Simulation summary

Hf2TiS6 (C2/m)
functional: r2SCAN+rVV10
average second-order on-site IFC of Hf atoms: 191 N/m
average second-order on-site IFC of Ti atoms: 131 N/m
average second-order on-site IFC of S atoms: 137 N/m

In2MoSbO8 (Cmmm)
functional: r2SCAN+U
average second-order on-site IFC of In atoms: 279 N/m
average second-order on-site IFC of Mo atoms: 466 N/m
average second-order on-site IFC of Sb atoms: 527 N/m
average second-order on-site IFC of O atoms: 225 N/m

NaP (P212121)
functional: r2SCAN
average second-order on-site IFC of Na atoms: 34 N/m
average second-order on-site IFC of P atoms: 131 N/m

α-Cs2MoO4
functional: r2SCAN
average second-order on-site IFC of Cs atoms: 31 N/m
average second-order on-site IFC of Mo atoms: 981 N/m
average second-order on-site IFC of O atoms: 235 N/m

Rb2NaAlAs2 (Ibam)
functional: r2SCAN+rVV10
average second-order on-site IFC of Rb atoms: 29 N/m
average second-order on-site IFC of Na atoms: 45 N/m
average second-order on-site IFC of Al atoms: 123 N/m
average second-order on-site IFC of As atoms: 95 N/m

CuCoGeS4 (Imma)
functional: r2SCAN
average second-order on-site IFC of Cu atoms: 83 N/m
average second-order on-site IFC of Co atoms: 253 N/m
average second-order on-site IFC of Ge atoms: 176 N/m
average second-order on-site IFC of S atoms: 179 N/m

BaWTeO5F2 (P21/c)
functional: r2SCAN
average second-order on-site IFC of Ba atoms: 73 N/m
average second-order on-site IFC of W atoms: 835 N/m
average second-order on-site IFC of Te atoms: 409 N/m
average second-order on-site IFC of O atoms: 250 N/m
average second-order on-site IFC of F atoms: 97 N/m

SrIn2 (P63/mmc)
functional: r2SCAN
average second-order on-site IFC of Sr atoms: 64 N/m
average second-order on-site IFC of In atoms: 75 N/m

Mg14CoVO16 (P4/mmm)
functional: r2SCAN+U
average second-order on-site IFC of Mg atoms: 187 N/m
average second-order on-site IFC of Co atoms: 200 N/m
average second-order on-site IFC of V atoms: 295 N/m
average second-order on-site IFC of O atoms: 197 N/m

MgMn(CO3)2 (R-3)
functional: r2SCAN+U
average second-order on-site IFC of Mg atoms: 156 N/m
average second-order on-site IFC of Mn atoms: 129 N/m
average second-order on-site IFC of C atoms: 915 N/m
average second-order on-site IFC of O atoms: 408 N/m

Sr2NiN2 (I4/mmm)
functional: r2SCAN
average second-order on-site IFC of Sr atoms: 100 N/m
average second-order on-site IFC of Ni atoms: 273 N/m
average second-order on-site IFC of N atoms: 177 N/m

Ba3LaScS6 (R-3c)
functional: r2SCAN+rVV10
average second-order on-site IFC of Ba atoms: 71 N/m
average second-order on-site IFC of La atoms: 146 N/m
average second-order on-site IFC of Sc atoms: 140 N/m
average second-order on-site IFC of S atoms: 88 N/m